First-principles data

orthorhombic Zr3CAs (Cmcm), P at the As position, on 1 of 6 sublattice sites / PET-OMat-S (machine-learned potential) / substitutional energy: -0.5 eV
cubic NbWCrMn (F-43m), neutral missing Mn atom, pure-element reservoirs, 32-atom supercell / DFT-PBEsol / ΔE_f: 2.4 eV
rhombohedral Sc7CoCl12 (R-3), Ca at the Sc position (next to 5 Cl and 1 Co), on 1 of 14 sublattice sites / hybrid DFT (HSE06) / length of lattice vector a: 13.41 Å / c lattice constant: 9.313 Å / mean dopant-site bond length (CN = 6): 2.786 Å / per-atom volume change ΔV/V_0: 2.079 %
L12 NbRu3, Co at the Nb position, on 1 of 8 sublattice sites / DFT (r2SCAN) / D(E) averaged from about 0.4 eV below to about 0.4 eV above E_F: 1.033 states/eV per atom / spin polarization ratio near the Fermi energy: -1.21 % / maximum site-projected spin moment: 1.764 μ_B
hexagonal ScZn2 (P-62m), neutral missing Sc atom, supercell of 27 atoms / hybrid DFT (HSE06) / D(E) averaged from about 0.4 eV below to about 0.4 eV above E_F: 0.463 states/eV per atom
tetragonal Cu2MnGaSe4 (I-42m), neutral Ga antisite on the Mn site, pure-element reservoirs, 32-atom supercell / r²SCAN+rVV10 (remark: doubtful: it includes the strain energy of another functional's geometry) / ΔE_f: 0.1 eV
Au6Ag5Sn, (010) surface slab, approximately 9 Å in thickness, {11-20}-oriented in the parent hexagonal frame, copper in place of the outermost silver / DFT (LDA) / work function: 4.8 eV
beta-Y2Si2O7 (C2/m), Cd at the Si position, on 1 of 6 sublattice sites / DFT (LDA) (remark: doubtful: it includes the strain energy of another functional's geometry) / substitutional energy: 11.6 eV
tetragonal CaPbS2 (P4/mmm) / DFT-PBEsol / volume: 24 Å3/atom
MgZnAl (P31m) / hybrid DFT (HSE06) / D(E) averaged from about 0.4 eV below to about 0.4 eV above E_F: 0.272 states/eV per atom
TaNbWAl9 (Fmm2), neutral W-on-Al antisite (next to 8 Al, 2 Nb and 2 Ta), 36-atom cell, from the pure elements / DFT-PBEsol / ΔE_f: 1.7 eV
(110)-oriented tetragonal Mg2RhAu surface (P4/mmm), 9.1 Å thin film / hybrid DFT (HSE06) / D(E) averaged from about 0.2 eV below to about 0.2 eV above E_F: 0.280 states/eV per atom
(100)-oriented tetragonal BaAl2Te4 surface (P4/nbm), 4.2 Å thin film / hybrid DFT (HSE06) / avg. NN distance r_NN: 2.765 Å / slab thickness between the outermost nuclei: 2.749 Å / minimum distance between any two atoms: 2.632 Å
Li2TeCl6 (P-31m) / HSE06+D3 / electron band mass: 1.07 m0
Hf2Pt3S7Se3, neutral missing Se atom (site 1 of 3) in a sheet, supercell of 30 atoms / BEEF-vdW (remark: doubtful) / electron affinity (EA): 5.0 eV
Mg4La2PdAu (Amm2), Cu substituting for Au, 1 in 4 / DFT (r2SCAN) / substitutional energy: 1.5 eV
tetragonal ZrTiZnGa (I-4m2), Nb at the Zr position, on 1 of 8 sublattice sites / r²SCAN+SOC / D(E) averaged from about 0.4 eV below to about 0.4 eV above E_F: 0.702 states/eV per atom
Mn2Fe (C2/m), (100) surface, 8.6 Å film / DFT-PBEsol (remark: doubtful) / D(E) averaged from about 0.2 eV below to about 0.2 eV above E_F: 1.285 states/eV per atom / spin polarization ratio near the Fermi energy: -0.15 % / maximum site-projected spin moment: 2.392 μ_B
211 MAX phase Ta2AlC, Hg at the Al position, on 1 of 8 sublattice sites / hybrid DFT (HSE06) / substitutional energy: 1.1 eV
η2-AlCu, Sn at the Cu position (site 3 of 3), on 1 of 15 sublattice sites / PET-MAD-S 1.6 (machine-learned potential) / substitutional energy: 2.5 eV
monoclinic Sr2ZnO3 (C2/c) / MACE-MPA-0 (machine-learned potential) / enthalpy of formation: -2.4 eV atom⁻¹
Ti2Ni3Si4 (Cmce) / WC / computed energy band gap: 0.0 eV
hexagonal VPdS2 (P-6m2) / DFT (r2SCAN) / enthalpy of formation: -0.8 eV atom⁻¹
Sr3Ni (P6322) / r²SCAN+rVV10 / volume: 40 Å3/atom
tetragonal Fe2TlS2 (I4/mmm), Ni at the Fe position, on 1 of 10 sublattice sites / DFT (LDA) / D(E) averaged from about 0.4 eV below to about 0.4 eV above E_F: 0.694 states/eV per atom
cubic Ca12SnSi3O4 (Im-3m) / DFT-PBEsol / volume: 21 Å3/atom
monoclinic ordered HfS0.5Te1.5 (C2/m), isolated sheet, number of layers: 2 / rVV10 / D(E) averaged from about 0.2 eV below to about 0.2 eV above E_F: 0.202 states/eV per atom
ScOCl, I at the Cl position in a sheet, on 1 of 8 sublattice sites / DFT (LDA) (remark: doubtful: it includes the strain energy of another functional's geometry) / substitutional energy: 1.0 eV
In3SeF7, neutral F vacancy (site 1 of 3) in a sheet, 33-atom cell / DFT (r2SCAN) (remark: doubtful) / work function: 4.3 eV
rock-salt PbTe (Fm-3m), Sn substituting for Te, 1 in 16 / DFT-PBEsol (remark: doubtful) / substitutional energy: 1.8 eV
monoclinic La2Zn3Ga2 (C2/m) / hybrid DFT (HSE06) / computed energy band gap: 0.0 eV
tetragonal Y2Pd4Ga3Ge (P-4m2), neutral Pd antisite on the Ga site (4-fold site), supercell of 30 atoms / BEEF-vdW / D(E) averaged from about 0.4 eV below to about 0.4 eV above E_F: 0.561 states/eV per atom